Task: estimate the HSE06 result for KSi (potassium silicide) (I-43m).
Answer: theoretical band gap 1.74 eV

Task: estimate the r2SCAN+U result for CoTcO3 (cobalt technetium oxide) (Fddd).
Answer: density 6.19 g cm⁻³ and energy relative to competing phases 81 meV per atom

Q: What does r2SCAN+U give for Ba2FeTeO6 (I4/mmm)?
A: The total magnetic moment per atom is 0.00 μB/atom.

Q: What does an optimally tuned hybrid (PBE-based, with a spin-orbit correction) give for YCuOSe (P4/nmm)?
A: The theoretical difference between the minimum direct gap and the fundamental gap with the optimally tuned hybrid functional is 0.00 eV.